Simulation summary

L12 CrPt<sub>3</sub> (space group Pm-3m) was studied in HSE12s, where its C<sub>44</sub> equals 156.0 GPa, its maximum local spin moment equals 3.695 Bohr magnetons, its Poisson's ratio ν<sub>H</sub> in the Hill approximation equals 0.369, its polycrystalline longitudinal elastic wave velocity v<sub>l</sub> equals 3.744 km s⁻¹, its transverse wave speed c<sub>T</sub> in a polycrystalline solid equals 1.706 km s⁻¹ and its elastic-constant Debye temperature T<sub>D</sub> equals 232.9 K. As measured, CrPt3 (Pm-3m) has an ordered moment of 2.22 μB (for Cr, 300 K, ordered alloy).

NiAs-type niobium monosulfide was studied in PET-OMat-S (machine-learned potential), where its arithmetic mean of the Voigt and Reuss shear moduli equals 100.4 GPa, its Hill Young's modulus E<sub>H</sub> equals 252.2 GPa, its C<sub>11</sub> equals 260.2 GPa, its C<sub>12</sub> equals 112.5 GPa, its C<sub>13</sub> equals 125.8 GPa and its C<sub>33</sub> equals 308.9 GPa.